First-principles data

## ZrO₂ (space group #137), Cuᵢ center, with the pure elements as reservoirs
r2SCAN with HSE06 band edges results
remark: a lower state may be missing; not checked against measurements
formation energy with Fermi level in mid gap: 2.85 eV
most stable charge with Fermi level in mid gap: 1 e

## ZrPbO₃ (space group #55), Cd_Pb center, on the 4h site with 8 O neighbours at a mean 2.73 Å, with the pure elements as reservoirs
r2SCAN with HSE06 band edges results
remark: not checked against measurements
formation energy with Fermi level in mid gap: 0.60 eV
most stable charge with Fermi level in mid gap: 0.00 e

## bixbyite In₂O₃ (space group #206), Sb_In center, on the 8a site with 6 O neighbours at a mean 2.18 Å, with the pure elements as reservoirs
rev-vdW-DF2 with HSE06 band edges results
remark: not checked against measurements
formation energy with Fermi level in mid gap: -1.38 eV
most stable charge with Fermi level in mid gap: 2 e

## ordered In₀.₁₂₅Al₀.₈₇₅N (space group #8), Ta_In center, an ordered alloy, with the pure elements as reservoirs
r2SCAN with HSE06 band edges results
remark: not checked against measurements
formation energy with Fermi level in mid gap: -2.07 eV
most stable charge with Fermi level in mid gap: 2 e

## cubic CaF₂, N_F center, with the pure elements as reservoirs
hybrid DFT (HSE06) results
remark: not checked against measurements
formation energy with Fermi level in mid gap: 8.88 eV
most stable charge with Fermi level in mid gap: 0.00 e
formation energy with Fermi level at valence band top (charge +4): 1.07 eV
formation energy with Fermi level at valence band top (charge +3): 1.30 eV
formation energy with Fermi level at valence band top (charge +2): 3.03 eV
formation energy with Fermi level at valence band top (charge +1): 5.43 eV

## zinc-blende CdS, H_S center, with the pure elements as reservoirs
hybrid DFT (HSE06) results
remark: not checked against measurements
formation energy with Fermi level in mid gap: 2.19 eV
most stable charge with Fermi level in mid gap: 1 e
formation energy with Fermi level at valence band top (charge +1): 1.14 eV

## diamond-cubic Ge (space group Fd-3m), Y on Ge's site, with the pure elements as reservoirs
hybrid DFT (HSE06) results
remark: an unsure finite-size correction; a hybrid suits this metal reservoir poorly; not checked against measurements
formation energy with Fermi level in mid gap: 1.31 eV
most stable charge with Fermi level in mid gap: -1 e
formation energy with Fermi level at valence band top (charge -1): 1.69 eV

## c-BN, Niᵢ center, with the pure elements as reservoirs
r2SCAN with HSE06 band edges results
remark: a lower state may be missing; not checked against measurements
formation energy with Fermi level in mid gap: 12.45 eV
most stable charge with Fermi level in mid gap: 0.00 e

## cubic BAs, Fe_B center, with the pure elements as reservoirs
rev-vdW-DF2 with HSE06 band edges results
remark: not checked against measurements
formation energy with Fermi level in mid gap: 2.50 eV
most stable charge with Fermi level in mid gap: 0.00 e

## zinc-blende Ge₀.₅Si₀.₅, Ag_Ge center, with the pure elements as reservoirs
r2SCAN with HSE06 band edges results
remark: not checked against measurements
formation energy with Fermi level in mid gap: 2.57 eV
most stable charge with Fermi level in mid gap: 0.00 e

## β-Si₃N₄, Gd_Si center, with the pure elements as reservoirs
r2SCAN with HSE06 band edges results
remark: not converged with the cell's size; the guest's 4f shell is frozen; not checked against measurements
formation energy with Fermi level in mid gap: 2.29 eV
most stable charge with Fermi level in mid gap: -1 e

## ordered Hf₀.₅Zr₀.₅O₂ (space group #2), P_Zr center, an ordered alloy, with the pure elements as reservoirs
r2SCAN with HSE06 band edges results
remark: not checked against measurements
formation energy with Fermi level in mid gap: 6.64 eV
most stable charge with Fermi level in mid gap: 1 e

## C (space group #227), Asᵢ center, with the pure elements as reservoirs
rev-vdW-DF2 with HSE06 band edges results
remark: a lower state may be missing; not converged with the cell's size; not checked against measurements
formation energy with Fermi level in mid gap: 21.26 eV
most stable charge with Fermi level in mid gap: 1 e

## cuprite (Cu₂O), Co_Cu center, with the pure elements as reservoirs
hybrid DFT (HSE06) results
remark: a hybrid suits this metal reservoir poorly; not checked against measurements
formation energy with Fermi level in mid gap: -0.29 eV
most stable charge with Fermi level in mid gap: 0.00 e
formation energy with Fermi level at valence band top (charge +1): -0.93 eV
formation energy with Fermi level at valence band top (charge 0): -0.29 eV

## GeSi3 (space group P-4m2), Fe on Ge's site, an ordered alloy, with the pure elements as reservoirs
rev-vdW-DF2 with HSE06 band edges results
remark: not checked against measurements
formation energy with Fermi level in mid gap: 1.70 eV
most stable charge with Fermi level in mid gap: 0.00 e

## FeSi-type RuSi (space group #198), P_Si center, with the pure elements as reservoirs
hybrid DFT (HSE06) results
remark: an unsure finite-size correction; not checked against measurements
formation energy with Fermi level in mid gap: 0.59 eV
most stable charge with Fermi level in mid gap: 1 e
formation energy with Fermi level at valence band top (charge +1): 0.21 eV
formation energy with Fermi level at valence band top (charge 0): 0.72 eV

## 4H-SiC (space group P63mc), interstitial Na, with the pure elements as reservoirs
r2SCAN with HSE06 band edges results
remark: a lower state may be missing; not checked against measurements
formation energy with Fermi level in mid gap: 5.48 eV
most stable charge with Fermi level in mid gap: 1 e

## HfO₂ (space group #29), Hᵢ center, with the pure elements as reservoirs
r2SCAN with HSE06 band edges results
remark: a lower state may be missing; not checked against measurements
formation energy with Fermi level in mid gap: 0.53 eV
most stable charge with Fermi level in mid gap: 1 e

## alpha-AlF₃, Sb_Al center, with the pure elements as reservoirs
rev-vdW-DF2 with HSE06 band edges results
remark: not checked against measurements
formation energy with Fermi level in mid gap: 6.98 eV
most stable charge with Fermi level in mid gap: 0.00 e

## Al₂MgO₄ spinel (space group #227), Cr_Al center, with the pure elements as reservoirs
rev-vdW-DF2 with HSE06 band edges results
remark: not checked against measurements
formation energy with Fermi level in mid gap: 2.76 eV
most stable charge with Fermi level in mid gap: 0.00 e

## monoclinic As₂Se₃ (space group #14), P_Se center, on the 4e site with 2 As neighbours at a mean 2.41 Å, with the pure elements as reservoirs
hybrid DFT (HSE06) results
remark: not checked against measurements
formation energy with Fermi level in mid gap: 1.29 eV
most stable charge with Fermi level in mid gap: -1 e
formation energy with Fermi level at valence band top (charge +1): 0.35 eV
formation energy with Fermi level at valence band top (charge -1): 2.32 eV

## rhombohedral Sb₂Te₃, Alᵢ center, with the pure elements as reservoirs
rev-vdW-DF2 with HSE06 band edges results
remark: an unsure finite-size correction; a lower state may be missing; not checked against measurements
formation energy with Fermi level in mid gap: 0.43 eV
most stable charge with Fermi level in mid gap: 1 e

## tetragonal rutile SnO₂, Clᵢ center, with the pure elements as reservoirs
rev-vdW-DF2 with HSE06 band edges results
remark: a lower state may be missing; not checked against measurements
formation energy with Fermi level in mid gap: 4.24 eV
most stable charge with Fermi level in mid gap: 1 e

## α-GeTe (space group R3m), interstitial Ni, with the pure elements as reservoirs
rev-vdW-DF2 with HSE06 band edges results
remark: a lower state may be missing; not checked against measurements
formation energy with Fermi level in mid gap: 0.63 eV
most stable charge with Fermi level in mid gap: 0.00 e